Compound  Case  Theory  Remark  Result
bare Al(111)  surface Al atom (bonded to 9 Al, and to Si of the adsorbate; 0.2 Å above the adsorbate-free surface's top heavy atom) beside reacted SiHCl3 (split into Cl2HSi (on Al) and Cl (on Al)), coverage 0.91 per nm²  PBEsol ΔSCF on r2SCAN+rVV10 geometries  its lab check passed, but had no case like this; other products may be lower  Al 2p3/2 core-level binding energy relative to EF (calibrated against one experimental peak) 72.60 eV; Al 2p3/2 relative binding energy (substrate line set to zero) -0.04 eV
AlN(0001) with 3/4 ML of F (1 ML = one per top-layer Al atom)  surface Al atom (bonded to 3 N, and to N of the adsorbate; 1.7 Å below the adsorbate-free surface's top heavy atom) beside intact adsorbed pyridine, coverage 1.00 per nm²  HSE06 ΔSCF on r2SCAN+rVV10 geometries  its lab check passed, but had no case like this; the slab has an unscreened polarization field; the slab's own field lowers the top's lines by roughly 0.55 eV against the substrate's; its calibration, in a metal, may not carry over; a bond of the surface opens  Al 2p3/2 core ionization energy (relative to the vacuum level of the surface with no adsorbate, calibrated using one experimental peak) 80.07 eV
bare α-Al2O3 (0001) substrate  surface Al atom (bonded to 3 O, and to Cl of the adsorbate; 0.3 Å above the adsorbate-free surface's top heavy atom) beside intact adsorbed WOCl4, coverage 0.73 per nm²  r2SCAN ΔSCF on r2SCAN+rVV10 geometries  its lab check passed, but had no case like this; partly dissociated, with a bond stretched by over 18%; its calibration, in a metal, may not carry over; at best metastable, as a reacted form is lower; a bond of the surface opens  Al 2p3/2 core ionization energy (relative to the vacuum level of the surface with no adsorbate, calibrated using one experimental peak) 78.86 eV
α-quartz SiO2(10-10) surface with vicinal silanols at 7.6 per square nanometre  Al atom (bonded to 3 C, and to O of the surface) of intact adsorbed AlMe3, coverage 0.76 per nm²  r2SCAN ΔSCF on r2SCAN+rVV10 geometries  its lab check passed, but had no case like this; its calibration, in a metal, may not carry over  Al 2p3/2 core ionization energy (relative to the vacuum level of the surface with no adsorbate, calibrated using one experimental peak) 77.99 eV
hydroxylated anatase TiO2(001) surface (4.7 terminal OH/nm²)  Al atom (bonded to 3 C, and to O of the surface) of intact adsorbed AlMe3, coverage 0.78 per nm²  PBEsol ΔSCF on r2SCAN+rVV10 geometries  its lab check passed, but had no case like this; the real surface's full reconstruction is left out; its calibration, in a metal, may not carry over; at best metastable, as a reacted form is lower  Al 2p3/2 core ionization energy (relative to the vacuum level of the surface with no adsorbate, calibrated using one experimental peak) 77.31 eV
Cl-terminated Si0.5Ge0.5(100)-(2×1) (one Cl per dimer atom)  Al atom (in C4H10AlO; bonded to O and C, and to Cl of the surface) of reacted AlMe2(OiPr) (split into C4H10AlClO (with Cl from the slab, with no bond to the surface) and CH3 (on Ge)), coverage 0.82 per nm²  PBEsol ΔSCF on r2SCAN+rVV10 geometries  its lab check passed, but had no case like this; one random arrangement of the alloy; its calibration, in a metal, may not carry over; other products may be lower  Al 2p3/2 core ionization energy (relative to the vacuum level of the surface with no adsorbate, calibrated using one experimental peak) 79.46 eV
hydroxylated h-La2O3(0001) with 10.0 OH nm⁻²  Al atom (in CH3AlCl; bonded to C and Cl, and to 2 O of the surface) of the adsorbed product of the step O-H* + AlMe2Cl → O-AlMeCl* + CH4, coverage 0.83 per nm²  r2SCAN ΔSCF on r2SCAN+rVV10 geometries  its lab check passed, but had no case like this; one of several forms of this termination; the surface is metastable, as it has a lower form; its calibration, in a metal, may not carry over; the product may have lower forms; a little less sure, as it converged slowly  Al 2p3/2 core ionization energy (relative to the vacuum level of the surface with no adsorbate, calibrated using one experimental peak) 77.19 eV
hydroxylated wurtzite ZnO(10-10) with 3.0 terminal OH, 3.0 bridging OH and 3.0 H2O per nm²  Al atom (in AlCl2; bonded to 2 Cl, and to 2 O of the surface) of the adsorbed product of the step O-H* + AlCl3 → O-AlCl2* + HCl, coverage 0.75 per nm²  r2SCAN ΔSCF on r2SCAN+rVV10 geometries  its lab check passed, but had no case like this; its calibration, in a metal, may not carry over; the product may have lower forms  Al 2p3/2 core ionization energy (relative to the vacuum level of the surface with no adsorbate, calibrated using one experimental peak) 79.22 eV